Calculated properties

Q: What does r2SCAN give for a (102)-oriented surface of Tc₃Fe₁₃ (Amm2, No. 38)?
A: The specific surface energy is 2.8 J/m2.